[HSE] CsKNaSb (P-3m1, no. 164): computed direct band gap = 1.088 eV